Computed values

## SbAsSSe₂ (No. 12)
HSE06+D3(BJ) results
remark: doubtful: the gap is so narrow that the bands may be crossed or inverted
computed band gap: 0.11 eV